Calculated properties

Task: estimate the RPBE//rev-vdW-DF2 result for the reaction Rh(C2H4)2(Cp)* + O* → Rh(C2H4)2* + cyclo[CH(O)CHCHCHCH]* on Rh(100) (remark: an adsorbate's ring lies on the surface, and has nearly left its metal; the saddle is only one stage's, and another may be higher; DFT didn't follow the whole path).
Answer: reaction barrier referenced to the separately adsorbed reactants 1.51 eV

Task: estimate the optB88-vdW//rev-vdW-DF2 result for the reaction HCOOH* + F* → HCOO* + HF* on Ru(0001) precovered with 11.8 F per nm² (1.02 nm² cell) (remark: the same calculation in rev-vdW-DF2 missed its lab check on clean surfaces' barriers; only an estimate, as no saddle converged).
Answer: reaction barrier referenced to the separately adsorbed reactants 1.10 eV

Task: estimate the rev-vdW-DF2 result for the reaction of adsorbed Ir(CH2CHCH2)(CO)3 with adsorbed H to give adsorbed Ir(CO)3 and adsorbed CH3CHCH2 on Ir(211) pre-covered with 5.5 H atoms per nm² (1.82 nm² cell) (remark: this method missed its lab check on clean surfaces' barriers; an adsorbed state may be short-lived; it may split as it lands; only an estimate, as no saddle converged).
Answer: reaction barrier referenced to the separately adsorbed reactants 0.58 eV

Q: What does RPBE//rev-vdW-DF2 give for the reaction of adsorbed MoF6 with adsorbed Si to give adsorbed MoF5 and adsorbed SiF on Mo(321) pre-covered with 5.4 Si atoms per nm² (1.11 nm² cell) (remark: the barrier may be too low, as DFT didn't follow the whole path; DFT didn't follow the whole path)?
A: The reaction barrier referenced to the separately adsorbed reactants is 0.58 eV.